AgGaTe₂ (silver gallium telluride) (No. 115), at 1 GPa by DFT-PBE -> lattice constant a 4.368 Å, lattice constant c 6.495 Å, density 5.800 g/cm³, mean distance to the nearest neighbour 2.704 Å, mean distance from the Ga site to its 4 nearest neighbours 2.686 Å; vs measured: AgGaTe2 (chalcopyrite, I-42d) at ambient pressure: density = 6.05 g/cm³ (X-ray)